{"formula": "clean W(110)", "case": "bis(diethylamino)silane adsorbed on a full inhibitor layer of butanethiol (bound by BuSH → C4H9S* + ½ H2; 6.1 per nm²), less one molecule per cell,, 1.48 nm² cell, gas at 10 Pa", "xc": "transition-state theory on rev-vdW-DF2//r²SCAN+rVV10", "remark": "not checked against measurements; the reference layer relaxed to a lower form; with estimated vibrations", "log10 of the fractional coverage of physisorbed or chemisorbed intact molecules in equilibrium with the gas at 250 °C, not counting reactions": -10.4}
{"formula": "amorphous HfO2 surface with an OH density of 6.7 nm⁻²", "case": "reaction O-H* + HfCl4 → O-HfCl3* + HCl at a full inhibitor layer of butyl(dimethylamino)dimethylsilane (bound by SiMe2(nBu)(NMe2) + H* → SiC6H15* + C2H7N; 2.5 per nm²), less one molecule per cell,, 1.19 nm² cell", "xc": "r²SCAN+rVV10", "remark": "one patch of a glass that a learned potential made", "partial charge of the reacting O atom at the transition state from Bader analysis [e]": -1.28, "partial charge of the reacting H atom at the transition state from Bader analysis [e]": 0.40, "partial charge of the reacting Hf atom at the transition state from Bader analysis [e]": 2.46, "partial charge of the reacting Cl atom at the transition state from Bader analysis [e]": -0.41}
{"formula": "clean Cu(111)", "case": "tricarbonyl(1,3-cyclohexadiene)ruthenium adsorbed on a full inhibitor layer of acetylacetone (enol) (bound by Hacac → C5H7O2* + ½ H2; 2.7 per nm²), less one molecule per cell,, 1.48 nm² cell", "xc": "r²SCAN+rVV10", "remark": "the inhibitors move aside, over an unknown barrier", "d_min(C_molecule–Cu_surface) [angstrom]": 2.19, "d_min(Ru_molecule–Cu_surface) [angstrom]": 2.57, "Ru height of the precursor above the pristine layer's top heavy atom [angstrom]": -1.3, "net molecular charge in the adsorbed state (Bader partitioning) [e]": -0.63}
{"formula": "amorphous Al2O3 surface with an OH density of 7.2 nm⁻²", "case": "reaction GeCl4 → GeCl3* + Cl* (with one of the surface's OH pulled off it and onto the Ge, so that the unit has no bond to the surface), 1.11 nm² cell, gas at 10 Pa", "xc": "transition-state theory on r²SCAN+rVV10", "remark": "this method missed its lab check on sticking probabilities; a lower path may exist; a product has no bond to the surface, and might desorb; includes a surface proton's move; one patch of a glass that a learned potential made; the product can fall back, so it assumes a further step that takes 1 s; the saddle may be that of another motion; the slab has a lower form; with estimated vibrations", "log10 of the site-normalized net reaction rate in s⁻¹ at 150 °C, with competing channels neglected": -0.9, "log10 of the site-normalized net reaction rate in s⁻¹ at 250 °C, with competing channels neglected": -3.1, "log10 of the site-normalized net reaction rate in s⁻¹ at 350 °C, with competing channels neglected": -4.8, "log10 of the site-normalized net reaction rate in s⁻¹ at 450 °C, with competing channels neglected": -6.0}
{"formula": "bare TiN(100)", "case": "reaction C2H5O* → C2H4 + O* + H* at a full inhibitor layer of ethanol (bound by EtOH → C2H5O* + ½ H2; 6.7 per nm²), 1.78 nm² cell", "xc": "RPBE//r²SCAN+rVV10", "remark": "r2SCAN+rVV10 missed its lab check on layers' densities and losses", "activation barrier [eV]": 2.50, "reaction energy with products adsorbed [eV]": 1.91, "energy change of reaction, with the gaseous product released from the surface [eV]": 0.95, "energy required to desorb the gaseous product [eV]": -0.96}
{"formula": "a-Si3N4 slab terminated by NH2 (4.3 nm⁻²) and NH (4.3 nm⁻²)", "case": "reaction [C6H5O]* + MoCl5 → Cl* + [C6H5O]MoCl4 at a full inhibitor layer of phenol (bound by phenol → C6H5O* + H*; 1.7 per nm²), 1.16 nm² cell, gas at 10 Pa", "xc": "transition-state theory on rev-vdW-DF2//r²SCAN+rVV10", "remark": "not checked against measurements; from a constrained structure, not a true saddle; its edge-sharing tetrahedra may be unusually reactive; one patch of a glass that a learned potential made; the slab has a lower form; with estimated vibrations", "log10 of the first-order rate constant for reaction of the adsorbed species, in s⁻¹, at 400 °C": -0.9}
{"formula": "a-WO3 with 4.1 OH/nm² (W native oxide model)", "case": "reaction Mo(PhEt)2 → C16H19Mo* + H* (by C-H scission; Mo(PhEt)2 = bis(ethylbenzene)molybdenum), 1.46 nm² cell", "xc": "r²SCAN+rVV10", "remark": "one patch of a glass that a learned potential made", "partial charge of the reacting C atom at the transition state from Bader analysis [e]": -0.17, "partial charge of the reacting H atom at the transition state from Bader analysis [e]": 0.59}
{"formula": "clean Ru(10-10)", "case": "reaction [C6H5N]H* + Hf(NMe2)4 → [C6H5N]Hf(NMe2)3* + HNMe2 (Hf(NMe2)4 = tetrakis(dimethylamido)hafnium) at a full inhibitor layer of aniline (bound by aniline → C6H6N* + ½ H2; 3.3 per nm²), 0.92 nm² cell, gas at 10 Pa", "xc": "transition-state theory on optB88-vdW//r²SCAN+rVV10", "remark": "not checked against measurements; crowded by its periodic images; its electronic state is in doubt; r2SCAN+rVV10's magnetism here may be an artefact; with estimated vibrations", "Arrhenius activation energy of the reaction from the adsorbed state at 250 °C [eV]": 1.35, "log10 of the first-order rate constant for reaction of the adsorbed species, in s⁻¹, at 250 °C": -4.7}
{"formula": "Si(100)-(2×1), with one H on each dimer atom, carrying the product of Mo(MeCp)(CO)2(NO) → Mo(MeCp)(CO)(NO)* + CO", "case": "reaction MoH(MeCp)(CO)(NO)* + H2 → MoH2(CO)(NO)* + MeCpH, 1.18 nm² cell, gas at 10 Pa", "xc": "transition-state theory on ωB97M-V//r²SCAN+rVV10", "remark": "not checked against measurements; a lower path may exist; other bonds change too", "log10 of the rate constant of the reverse reaction in s⁻¹ at 250 °C": 12.1}
{"formula": "amorphous Ta2O5 surface with an OH density of 4.7 nm⁻²", "case": "reaction [C2H5O]* + MoCl5 → Cl* + [C2H5O]MoCl4 at a full inhibitor layer of ethanol (bound by EtOH + OH* → C2H5O* + H2O; 4.7 per nm²), less one molecule per cell,, 1.27 nm² cell, gas at 10 Pa", "xc": "transition-state theory on rev-vdW-DF2//r²SCAN+rVV10", "remark": "not checked against measurements; in the adsorbed product the ligand only bridges to the surface; one patch of a glass that a learned potential made; the separated products may be too high; the slab has a lower form; with estimated vibrations", "Arrhenius activation energy of the gaseous product's desorption step, 400 °C [eV]": 0.72, "log10 of the rate coefficient for desorption of the gaseous product in s⁻¹ at 400 °C": 12.4}
{"formula": "methylated a-SiO2 slab modeling SiOCH, bearing 2.8 Si-CH3 groups and 1.4 OH groups per nm²", "case": "tricarbonyl(trimethylenemethane)ruthenium adsorbed on a full inhibitor layer of 1,3-diisopropylimidazol-2-ylidene (bound by IiPr + H* → C9H17N2*; 0.7 per nm²), 1.45 nm² cell, gas at 10 Pa", "xc": "transition-state theory on ωB97M-V//r²SCAN+rVV10", "remark": "not checked against measurements; one patch of a glass that a learned potential made; the slab may have a lower form; with estimated vibrations", "log10 of the fractional coverage of physisorbed or chemisorbed intact molecules in equilibrium with the gas at 250 °C, not counting reactions": -8.7}
{"formula": "bare TaN(100), cubic phase, distorted", "case": "reaction Ru(chd)(CO)3 → RuC9H8O3* (in which its C bonds to the surface's N; Ru(chd)(CO)3 = tricarbonyl(1,3-cyclohexadiene)ruthenium), 1.54 nm² cell", "xc": "r²SCAN+rVV10", "remark": "this method missed its lab check on barriers; a structure isn't fully relaxed; the ideal slab's distortion is peculiar to this cell", "reaction barrier from the adsorbed state [eV]": 1.21, "ETS relative to the separated reactants [eV]": -2.07}
{"formula": "clean Pt(111)", "case": "reaction MoCl5 → MoCl4* + Cl* at a full inhibitor layer of butylphosphonic acid (bound by BuPO3H2 → PC4H10O3* + ½ H2; 4.8 per nm²), less one molecule per cell,, 1.67 nm² cell, gas at 10 Pa", "xc": "transition-state theory on r²SCAN+rVV10", "remark": "not checked against measurements; the reference layer relaxed to a lower form; with estimated vibrations", "Arrhenius activation energy of the reaction from the adsorbed state at 400 °C [eV]": 0.73, "log10 of the attempt frequency for reaction from the adsorbed state in s⁻¹ at 400 °C": 13.2, "log10 of the first-order rate constant for reaction of the adsorbed species, in s⁻¹, at 400 °C": 7.7, "log10 of the rate constant of the reverse reaction in s⁻¹ at 400 °C": 6.2, "log10 of forward reaction events per site per second at 400 °C, disregarding the reverse reaction": 4.1}
{"formula": "clean Ta(110)", "case": "reaction [C6H5N]H* + HfCl4 → [C6H5N]HfCl3* + HCl at a full inhibitor layer of aniline (bound by aniline → C6H6N* + ½ H2; 2.4 per nm²), 1.23 nm² cell, gas at 10 Pa", "xc": "transition-state theory on rev-vdW-DF2//r²SCAN+rVV10", "remark": "not checked against measurements; with estimated vibrations", "log10 of the site-normalized net reaction rate in s⁻¹ at 150 °C, with competing channels neglected": -7.1, "log10 of the site-normalized net reaction rate in s⁻¹ at 250 °C, with competing channels neglected": -5.9, "log10 of the site-normalized net reaction rate in s⁻¹ at 350 °C, with competing channels neglected": -5.1}
{"formula": "bare Mo(110)", "case": "reaction Mo(CO)6 → Mo(CO)5* + CO* at a full inhibitor layer of acetic acid (bound by AcOH → C2H3O* + O* + ½ H2; 3.9 per nm²), 1.54 nm² cell, gas at 10 Pa", "xc": "transition-state theory on r²SCAN+rVV10", "remark": "not checked against measurements; from a constrained structure, not a true saddle; other bonds change too; with estimated vibrations", "log10 of the site-normalized net reaction rate in s⁻¹ at 150 °C, with competing channels neglected": -8.8, "log10 of the site-normalized net reaction rate in s⁻¹ at 250 °C, with competing channels neglected": -7.8, "log10 of the site-normalized net reaction rate in s⁻¹ at 350 °C, with competing channels neglected": -7.1}
{"formula": "hydroxyl-covered hexagonal La2O3(0001) (OH coverage 10.0 nm⁻²)", "case": "reaction Ru(tmm)(CO)3 → Ru(tmm)(CO)2* + CO (Ru(tmm)(CO)3 = tricarbonyl(trimethylenemethane)ruthenium) at a full inhibitor layer of aniline (bound by aniline + OH* → C6H6N* + H2O; 3.3 per nm²), less one molecule per cell,, 1.20 nm² cell", "xc": "HSE06-D3(BJ)//r²SCAN+rVV10", "remark": "not checked against measurements; the slab has a lower form; the surface has many forms, and lower ones may exist", "ETS relative to the separated reactants [eV]": 1.10, "reaction barrier from the adsorbed state [eV]": 1.98, "ΔETS = ETS(with inhibitor) − ETS(without inhibitor), best site on each surface [eV]": 0.45, "reaction energy before product desorption, relative to the separated reactants [eV]": 0.98, "reaction energy from the separated reactants to the separated products [eV]": 0.91}
{"formula": "clean Co(0001)", "case": "full inhibitor layer of trimethoxy(propyl)silane (bound by Si(nPr)(OMe)3 → SiC6H15O3* + ½ H2), 1.47 nm² cell, 1.4 molecules per nm²", "xc": "r²SCAN+rVV10", "remark": "a molecule has in effect broken", "largest gap diameter with the least tightly bound molecule missing [angstrom]": 6.9, "fraction of surface area covered by the molecules' vdW spheres": 0.70, "largest pinhole diameter [angstrom]": 3.4, "mean top-atom height of the adsorbed molecules above the surface [angstrom]": 5.5}